Compound, Space group, Case, Theory, Remark, Surface energy [J/m²]
Ca5Pt2, C2/c, "(001) surface, 7.5 Å film", r2SCAN+SOC, doubtful: it includes the strain energy of another functional's geometry, 0.79
titanium molybdenum silicide TiMoSi, P-62m, "(10-10) slab, 17.8 Å thick", PET-OMat-S (machine-learned potential), -, 2.35
LaAsS, Pnma, "(010) slab, 9.8 Å thick", r2SCAN, -, 1.27
Cu3Zn, P63/mmc, "(10-10) surface, 8.8 Å film", PBEsol, -, 1.46
Y-Au-Al compound YAu2Al2, I4/mmm, "(100) slab, 8.2 Å thick", r2SCAN, -, 1.39
NbMoCo4, P-3m1, "(10-10) surface, 4.0 Å film", r2SCAN, doubtful: it includes the strain energy of another functional's geometry, 2.77
zirconium vanadium selenide ZrVSe4, P21, "(001) slab, 13.1 Å thick", optB88-vdW, doubtful: it includes the strain energy of another functional's geometry, 1.07
potassium platinum hydride K2PtH4, P42/mnm, "(100) slab, 11.1 Å thick", r2SCAN, -, 0.25
sodium thallium bromide Na3Tl2Br5, C2/m, "(100) slab, 6.3 Å thick", PBEsol, -, 0.24
tetragonal barium molybdate(VI), -, "(001) slab, 9.5 Å thick", HSE06, -, 0.36
Ti-Mo compound TiMo3, Immm, "(010) slab, 4.4 Å thick", EAM (force field), -, 1.94
Y-Ni-Zn compound Y2NiZn, Fm-3m, "(110) slab, 7.3 Å thick", LDA, doubtful: it includes the strain energy of another functional's geometry, 1.46
disodium peroxide (NaO), Cmce, "(110) slab, 10.7 Å thick", MACE-MPA-0 (machine-learned potential), -, 0.50
titanium tantalum silicide TiTa2Si2, P4/mbm, "(100) slab, 9.9 Å thick", r2SCAN, -, 3.01
Cu2CdSiS2Te2, Fmm2, "(110) slab, 14.4 Å thick", LDA, doubtful: it includes the strain energy of another functional's geometry, 0.58
Hf-Ir-Sn compound HfIrSn, F-43m, "(110) slab, 11.1 Å thick", PET-OMat-S (machine-learned potential), -, 1.29
barium copper phosphide Ba2Cu6P3, P-62m, "(10-10) slab, 20.0 Å thick", SevenNet-0 (machine-learned potential), "doubtful: the cells may differ in a second way, such as a distortion that only some of them made, so their differences needn't come from the stated change", 0.36
Sr-Ca-Au-Al compound SrCaAuAl, Amm2, "(010) slab, 4.4 Å thick", PBEsol, -, 0.62
Co-Ni compound Co4Ni5, I4/mmm, "(001) slab, 5.2 Å thick", r2SCAN+rVV10, doubtful: it includes the strain energy of another functional's geometry, 2.83
strontium copper sulfide SrCuS2, Cmcm, "(001) slab, 9.0 Å thick", PBEsol, -, 0.60
scandium rhodium cobalt germanide Sc3RhCo2Ge3, Amm2, "(010) slab, 5.5 Å thick", r2SCAN+rVV10, "doubtful: the cells may be in different spin or electronic states, so their differences needn't come from the stated change", 2.19
Y3FeAl3Sn2, P-62m, "(10-10) surface, 6.2 Å film", PBEsol, -, 1.21
Sn4PSe3, I4/mmm, "(100) slab, 11.6 Å thick", LDA, doubtful: it includes the strain energy of another functional's geometry, 0.32
Pt-Cu compound PtCu, I41/amd, "(001) slab, 9.5 Å thick", r2SCAN, -, 2.01
Ti-Rh-Cu compound Ti6RhCu, I4/mmm, "(100) slab, 10.6 Å thick", LDA, doubtful: it includes the strain energy of another functional's geometry, 2.28
TaSn, P213, "(001) surface, 8.1 Å film", SevenNet-0 (machine-learned potential), -, 1.00
HNiOCl, P63mc, "(11-20) slab, 6.6 Å thick", PBEsol, -, 0.47
Ti2NiAl, I4/mmm, "(100) surface, 6.2 Å film", LDA, doubtful: it includes the strain energy of another functional's geometry, 2.15
RbNbCl6, R-3m, "(11-20) surface, 4.8 Å film", HSE06, -, 0.02
Ir-Rh compound Ir5Rh4, Immm, "(010) slab, 8.1 Å thick", SevenNet-l3i5 (machine-learned potential), -, 2.30
NbSn2, I4/mcm, "(101) surface, 8.6 Å film", r2SCAN, -, 1.00
Nb3V4Sn2, P-3m1, "(11-20) surface, 9.0 Å film", SG4, doubtful: it includes the strain energy of another functional's geometry, 2.21